We ran PBEsol on HSE06 geometries on Cr on Si's site in 4H-SiC in P63mc (4H polytype, charge -1, spin 3/2, on the quasi-cubic site of Si, about Cs symmetry, nucleus: Si with 4 C at 1.85 to 1.91 Å, 3.12 Å from the atom with the most spin, mean of 2 alike) and found that its net spin within the atom's Voronoi cell is 0.021 electrons.
When a nearest-neighbor Vac_N–Vac_Si pair in beta-trisilicon tetranitride in P63/m (charge 0, spin 1/2, on the N site with 3 Si at a mean 1.73 Å, about Cs symmetry, nucleus: Si with 4 N at 1.70 to 1.77 Å, 3.41 Å from the atom with the most spin, mean of 2 alike) is calculated with DD-PBE0 on HSE06 geometries, the net spin within the atom's Voronoi cell is 0.000 electrons.
When a vacancy of Hf next to a vacancy of O in monoclinic HfO2 in P21/c (charge -1, spin 1/2, on the O site with 3 Hf at a mean 2.08 Å, about C1 symmetry, nucleus: Hf with 7 O at 2.04 to 2.26 Å, 4.6 Å from the atom with the most spin) is calculated with PBEsol on HSE06 geometries (remark: this charge is never the stable one), the net spin within the atom's Voronoi cell is 0.002 electrons.
When a nearest-neighbor Vac_N–Vac_Si pair in sinoite (disilicon dinitride oxide) (charge +1, spin 1, about C1 symmetry, nucleus: N with 1 N at 1.40 Å and 2 Si at 1.82 to 1.95 Å, 5.05 Å from the atom with the most spin) is calculated with r2SCAN on HSE06 geometries, the net spin within the atom's Voronoi cell is 0.458 electrons.
When a nearest-neighbor Fe_i–H_i pair in diamond cubic elemental silicon in Fd-3m (charge 0, spin 3/2, about Cs symmetry, nucleus: Si with 4 Si at 2.36 to 2.39 Å, 2.94 Å from the atom with the most spin) is calculated with DD-PBE0 on HSE06 geometries, the net spin within the atom's Voronoi cell is -0.001 electrons.
We ran r2SCAN on HSE06 geometries on La_Hf in ordered Hf0.5Zr0.5O2 in Pc (polar orthorhombic phase, Hf and Zr in alternate (001) planes, charge +1, spin 1, about C1 symmetry, nucleus: La with 8 O at 2.29 to 3.04 Å, part of the defect, 4.7 Å from the atom with the most spin) (remark: a lower, rearranged state exists; the defect's images may have set the spin's place) and found that its net spin within the atom's Voronoi cell is 0.044 electrons.
When P_Si in alpha-quartz silicon(IV) oxide in P3221 (charge 0, spin 1/2, about C2 symmetry, nucleus: Si with 4 O at 1.60 to 1.63 Å, 3.06 Å from the atom with the most spin, mean of 2 alike) is calculated with r2SCAN on HSE06 geometries (remark: this charge is never the stable one), the net spin within the atom's Voronoi cell is 0.001 electrons.
When Vac_O in rutile titanium(IV) oxide (charge +1, spin 1/2, about Cs symmetry, nucleus: Ti with 6 O at 1.91 to 1.99 Å, 3.51 Å from the atom with the most spin) is calculated with HSE (remark: the defect's images may have set the spin's place; its structure isn't quite that of the measured centre), the net spin within the atom's Voronoi cell is 0.019 electrons, the atomic s spin population ρs (PAW sphere) is 0.001 electrons, the PAW-sphere p spin population of the atom is 0.001 electrons and the d-orbital spin population in the atom's PAW sphere is 0.020 electrons.
We ran HSE on Vac_O in zircon (ZrSiO4) (charge -1, spin 1/2, about Cs symmetry, nucleus: Zr with 7 O at 2.11 to 2.29 Å, 3.56 Å from the atom with the most spin) and found that its net spin within the atom's Voronoi cell is 0.020 electrons, its atomic s spin population ρs (PAW sphere) is 0.001 electrons and its d-orbital spin population in the atom's PAW sphere is 0.013 electrons.
We ran r2SCAN on HSE06 geometries on a nearest-neighbor Vac_Ge–Vac_Si pair in zinc-blende Si0.5Ge0.5 (an ordered alloy, charge +1, spin 1/2, about Cs symmetry, nucleus: Si with 3 Ge at 2.42 to 2.54 Å, 3.65 Å from the atom with the most spin, mean of 2 alike) and found that its net spin within the atom's Voronoi cell is 0.015 electrons.
We ran r2SCAN on HSE06 geometries on a nearest-neighbor As_C–Vac_C pair in carbon in Fd-3m (charge +1, spin 1, about D3d symmetry, nucleus: C with 4 C at 1.54 to 1.56 Å, 1.54 Å from the atom with the most spin, mean of 6 alike) and found that its net spin within the atom's Voronoi cell is 0.001 electrons.